Calculated properties

| formula | space group | functional | result | lab value |
|---|---|---|---|---|
| Mg5Ag2 | Ibam | r2SCAN | D_calc 3.95 g/cm³; decomposition energy ΔEd (compound minus competing phases) 30 meV per atom; cohesion energy 2.16 eV per atom; density of states at the Fermi level 0.35 per eV per atom | - |
| Cu3AsSe4 | Pmn21, no. 31 | r²SCAN+rVV10 | D_calc 5.73 g/cm³; decomposition energy ΔEd (compound minus competing phases) 7 meV per atom; cohesion energy 3.45 eV per atom | Cu3AsSe4 (sphalerite): density = 5.61 g/cm³ (experimental) |
| Zn3Sr4Ge | Pmm2, no. 25 | r2SCAN | D_calc 4.17 g/cm³; decomposition energy ΔEd (compound minus competing phases) 46 meV per atom; cohesion energy 2.27 eV per atom; density of states at the Fermi level 0.62 per eV per atom | - |
| Ni3Mn2La | P6/mmm, no. 191 | r2SCAN | D_calc 7.52 g/cm³; decomposition energy ΔEd (compound minus competing phases) 39 meV per atom; cohesion energy 4.30 eV per atom; density of states at the Fermi level 0.50 per eV per atom | - |
| Sc2ZrN3 | P-3m1 | r2SCAN | D_calc 5.33 g/cm³; decomposition energy ΔEd (compound minus competing phases) 11 meV per atom; cohesion energy 6.82 eV per atom; density of states at the Fermi level 0.16 per eV per atom | - |
| BiGa2As | I-42d, no. 122 | r2SCAN | D_calc 6.51 g/cm³; decomposition energy ΔEd (compound minus competing phases) 33 meV per atom; cohesion energy 2.91 eV per atom; density of states at the Fermi level 0.00 per eV per atom | - |
| Ir3NiO6 | P2/m, no. 10 | r2SCAN | D_calc 11.07 g/cm³; decomposition energy ΔEd (compound minus competing phases) 147 meV per atom; cohesion energy 5.10 eV per atom; density of states at the Fermi level 0.29 per eV per atom | - |
| SrTiB2O6 | R-3, no. 148 | r2SCAN | D_calc 3.73 g/cm³; decomposition energy ΔEd (compound minus competing phases) 8 meV per atom; cohesion energy 6.64 eV per atom | - |
| NiRb2P2 | Cmcm, no. 63 | r²SCAN+rVV10 | D_calc 3.69 g/cm³; decomposition energy ΔEd (compound minus competing phases) -37 meV per atom; cohesion energy 3.30 eV per atom | - |
| Ti5Li4O12 | C2/c, no. 15 | r²SCAN+U | D_calc 3.49 g/cm³; decomposition energy ΔEd (compound minus competing phases) 6 meV per atom | Ti5Li4O12 (spinel, Fd-3m): density = 3.5 g/cm³ |
| Sn3Ca2O8 | C2/m, no. 12 | r²SCAN+rVV10 | D_calc 5.25 g/cm³; decomposition energy ΔEd (compound minus competing phases) 32 meV per atom; cohesion energy 5.30 eV per atom | - |
| Hg3AgY4 | I4/mmm, no. 139 | PBEsol | D_calc 9.13 g/cm³; decomposition energy ΔEd (compound minus competing phases) 0 meV per atom; density of states at the Fermi level 0.87 per eV per atom | - |
| InCo6Ti5 | P-3m1, no. 164 | r2SCAN | D_calc 7.22 g/cm³; decomposition energy ΔEd (compound minus competing phases) 0 meV per atom; cohesion energy 4.89 eV per atom; density of states at the Fermi level 0.36 per eV per atom | - |
| YPd2Ge | Pnma | r2SCAN | D_calc 8.53 g/cm³; decomposition energy ΔEd (compound minus competing phases) -16 meV per atom; cohesion energy 4.99 eV per atom; density of states at the Fermi level 0.34 per eV per atom | - |
| Mg4YLi3 | P4/mmm, no. 123 | r2SCAN | D_calc 1.94 g/cm³; decomposition energy ΔEd (compound minus competing phases) 12 meV per atom; cohesion energy 2.02 eV per atom; density of states at the Fermi level 0.49 per eV per atom | - |
| Mo4ZrHf | F-43m, no. 216 | r2SCAN | D_calc 9.99 g/cm³; decomposition energy ΔEd (compound minus competing phases) 1 meV per atom; density of states at the Fermi level 0.49 per eV per atom | - |